Computed values

Within counterpoise-corrected MP2/CBS with CCSD(T) correction for pairs and strains, the (HF)(H2S)(HOCl) system under study is found to have an average binding energy per monomer (BE/n) of 16.2 kJ/mol.

Within DFT-r2SCAN, ThSF2 in P21/m is found to have an average surface energy of the equilibrium crystal shape of 0.47 J/m2, a proportion of the equilibrium particle surface occupied by the dominant facet type of 31 %, a flatness of the equilibrium crystal habit of 1.65, an elongation of the Wulff shape of 1.02, a sphericity Ψ of the equilibrium particle shape of 0.86 and an energy of formation for a particle 5 nanometres in size of -3.521 eV atom⁻¹.